First-principles data

At the r2SCAN meta-GGA level, the (110) cubic intermetallic AgAuPdSn surface in F4̄3m, no. 216 (13.8 Å thick) shows an average nearest-neighbor distance of 2.794 Å, a geometric slab thickness excluding atomic radii of 12.27 Å and a shortest interatomic contact of 2.738 Å.
At the DFT (PBEsol) level, the (100) monoclinic intermetallic FeIr₂ surface in C2/m, no. 12 (18.6 Å thick) (remark: not the ground state) shows an average nearest-neighbor distance of 2.550 Å, a geometric slab thickness excluding atomic radii of 17.27 Å and a shortest interatomic contact of 2.503 Å.
According to HSE06 hybrid DFT, the (010) orthorhombic TlGeI₃ surface in Pnma, no. 62 (6.5 Å thick) has an average nearest-neighbor distance of 2.905 Å, a geometric slab thickness excluding atomic radii of 7.495 Å and a shortest interatomic contact of 2.641 Å.
At the r2SCAN meta-GGA level, the (100) tetragonal intermetallic YCuBi₂ surface in P4/nmm, no. 129 (9.0 Å thick) shows an average nearest-neighbor distance of 2.827 Å, a geometric slab thickness excluding atomic radii of 7.584 Å and a shortest interatomic contact of 2.643 Å.
At the r2SCAN meta-GGA level, the (110) tetragonal intermetallic HfTiCu surface in I4mm, no. 107 (6.4 Å thick) shows an average nearest-neighbor distance of 2.629 Å, a geometric slab thickness excluding atomic radii of 4.392 Å and a shortest interatomic contact of 2.557 Å.
At the HSE06 hybrid DFT level, a (100) slab of orthorhombic zinc oxide (ZnO) in Pnma, no. 62 (8.5 Å thick) shows an average nearest-neighbor distance of 1.891 Å, a geometric slab thickness excluding atomic radii of 6.449 Å and a shortest interatomic contact of 1.849 Å.
At the r2SCAN meta-GGA level, the (112̄0) hexagonal intermetallic NbNi₂Al surface in P6₃/mmc, no. 194 (10.0 Å thick) shows an average nearest-neighbor distance of 2.427 Å, a geometric slab thickness excluding atomic radii of 8.210 Å and a shortest interatomic contact of 2.351 Å.
At the HSE06 hybrid DFT level, the (001) orthorhombic BaAg₂GeS₄ surface in I222, no. 23 (4.0 Å thick) shows an average nearest-neighbor distance of 2.422 Å, a geometric slab thickness excluding atomic radii of 2.892 Å and a shortest interatomic contact of 2.260 Å.
At the r2SCAN meta-GGA level, the (100) tetragonal intermetallic AgCu surface in P4/nmm, no. 129 (8.5 Å thick) shows an average nearest-neighbor distance of 2.580 Å, a geometric slab thickness excluding atomic radii of 7.138 Å and a shortest interatomic contact of 2.402 Å.
According to r2SCAN meta-GGA, the (10-10) surface of Pd6SiSb2 in P-62m (6.0 Å film) has an average nearest-neighbor distance of 2.532 Å, a geometric slab thickness excluding atomic radii of 4.136 Å and a shortest interatomic contact of 2.430 Å.
At the HSE06 hybrid DFT level, the (010) surface of HgSbTeI in Cm (10.6 Å film) shows an average nearest-neighbor distance of 2.769 Å, a geometric slab thickness excluding atomic radii of 8.918 Å and a shortest interatomic contact of 2.661 Å.
According to DFT (PBEsol), the (010) surface of BiSb3Te6 in P21/m (4.3 Å film) has an average nearest-neighbor distance of 2.806 Å, a geometric slab thickness excluding atomic radii of 2.653 Å and a shortest interatomic contact of 2.766 Å.
According to DFT (PBEsol), a thin film exposing the (0001) face of intermetallic BaSn₃ (roughly 8 Å in thickness, outermost Sn sites occupied by Ge) has an average nearest-neighbor distance of 2.913 Å, a distance between the outermost atomic planes of 5.157 Å and a nearest-neighbor distance between a substituted site and the rest of the film of 2.939 Å.
According to DFT (PBEsol), the (100) surface of HfZrCoSi2 in I-4m2 (7.6 Å film) has an average nearest-neighbor distance of 2.444 Å, a geometric slab thickness excluding atomic radii of 6.325 Å and a shortest interatomic contact of 2.255 Å.
According to r2SCAN meta-GGA, the (110) tetragonal intermetallic ZrV₄Ru₅ surface in P4/mmm, no. 123 (4.2 Å thick) has an average nearest-neighbor distance of 2.446 Å, a geometric slab thickness excluding atomic radii of 2.460 Å and a shortest interatomic contact of 2.367 Å.
At the DFT (PBEsol) level, the (0001) trigonal intermetallic Ru₂Co surface in P3̄m1, no. 164 (12.6 Å thick) shows an average nearest-neighbor distance of 2.513 Å, a geometric slab thickness excluding atomic radii of 10.27 Å and a shortest interatomic contact of 2.487 Å.
According to r2SCAN+D3(BJ), a sheet of Hf3TaSe8 in P2/m (2 layers) has an average nearest-neighbor distance of 2.633 Å, a distance between the outermost atomic planes of 9.417 Å and a mean layer spacing of 6.230 Å.
According to DFT (PBEsol), the (101) surface of Nb4CrSi3 in I4/mcm (6.6 Å film) (remark: doubtful) has an average nearest-neighbor distance of 2.524 Å, a geometric slab thickness excluding atomic radii of 5.440 Å and a shortest interatomic contact of 2.357 Å.
At the r2SCAN meta-GGA level, the (110) cubic intermetallic PdAuIn₂ surface in Fm3̄m, no. 225 (7.0 Å thick) shows an average nearest-neighbor distance of 2.858 Å, a geometric slab thickness excluding atomic radii of 5.049 Å and a shortest interatomic contact of 2.786 Å.
At the r2SCAN meta-GGA level, the (001) surface of CaNbO3 in Pnma (10.9 Å film) shows an average nearest-neighbor distance of 2.051 Å, a geometric slab thickness excluding atomic radii of 9.995 Å and a shortest interatomic contact of 1.841 Å.
According to DFT (PBEsol), the (100) monoclinic intermetallic Pt₆Ni₅Al surface in C2/m, no. 12 (19.4 Å thick) has an average nearest-neighbor distance of 2.585 Å, a geometric slab thickness excluding atomic radii of 17.17 Å and a shortest interatomic contact of 2.552 Å.
At the DFT (PBEsol) level, a (100) slab of tetragonal yttrium iron arsenide (YFe₄As₂) in P4₂/mnm, no. 136 (10.7 Å thick) shows an average nearest-neighbor distance of 2.397 Å, a geometric slab thickness excluding atomic radii of 10.41 Å and a shortest interatomic contact of 2.278 Å.
According to DFT (PBEsol), the (101̄0) trigonal intermetallic Co₂NiGa₃ surface in P3̄m1, no. 164 (3.5 Å thick) has an average nearest-neighbor distance of 2.352 Å, a geometric slab thickness excluding atomic radii of 3.305 Å and a shortest interatomic contact of 2.321 Å.
At the DFT (PBEsol) level, the (110) cubic intermetallic WMn₂Al surface in Fm3̄m, no. 225 (6.2 Å thick) shows an average nearest-neighbor distance of 2.493 Å, a geometric slab thickness excluding atomic radii of 4.516 Å and a shortest interatomic contact of 2.476 Å.
At the r2SCAN meta-GGA level, the (010) monoclinic intermetallic MgAg₅Ga₆ surface in C2/m, no. 12 (4.4 Å thick) shows an average nearest-neighbor distance of 2.802 Å, a geometric slab thickness excluding atomic radii of 3.147 Å and a shortest interatomic contact of 2.774 Å.
At the DFT (PBEsol) level, the (100) orthorhombic SnGeSSe surface in Pmmn, no. 59 (9.9 Å thick) shows an average nearest-neighbor distance of 2.625 Å, a geometric slab thickness excluding atomic radii of 7.963 Å and a shortest interatomic contact of 2.481 Å.
According to HSE06 hybrid DFT, a (010) slab of orthorhombic lithium zirconium oxide (Li₂ZrO₃) in Cmmm, no. 65 (14.2 Å thick) has an average nearest-neighbor distance of 2.002 Å, a geometric slab thickness excluding atomic radii of 12.23 Å and a shortest interatomic contact of 1.905 Å.
According to r2SCAN meta-GGA, the (010) monoclinic intermetallic WIrRh surface in P2₁/m, no. 11 (6.5 Å thick) has an average nearest-neighbor distance of 2.614 Å, a geometric slab thickness excluding atomic radii of 4.268 Å and a shortest interatomic contact of 2.590 Å.
At the r2SCAN meta-GGA level, the (100) tetragonal intermetallic Rh₃Sn surface in I4/mmm, no. 139 (7.9 Å thick) shows an average nearest-neighbor distance of 2.682 Å, a geometric slab thickness excluding atomic radii of 6.298 Å and a shortest interatomic contact of 2.644 Å.
At the r2SCAN meta-GGA level, a (001) slab of orthorhombic lanthanum platinum phosphide (La₃Pt₃P₂) in Cmcm, no. 63 (7.7 Å thick) shows an average nearest-neighbor distance of 2.663 Å, a geometric slab thickness excluding atomic radii of 5.709 Å and a shortest interatomic contact of 2.260 Å.
According to DFT (PBEsol), a thin film exposing the (010) face of intermetallic V₃W₃Cr₂ (thickness ≈ 8 Å, indexed as {110} in the underlying tetragonal cell, Mo substituted for the outermost V) has an average nearest-neighbor distance of 2.536 Å, a distance between the outermost atomic planes of 6.472 Å and a nearest-neighbor distance between a substituted site and the rest of the film of 2.573 Å.
At the HSE06 hybrid DFT level, the (11-20) surface of Al5P2Sb3 in R3m (8.3 Å film) shows an average nearest-neighbor distance of 2.465 Å, a geometric slab thickness excluding atomic radii of 7.242 Å and a shortest interatomic contact of 2.318 Å.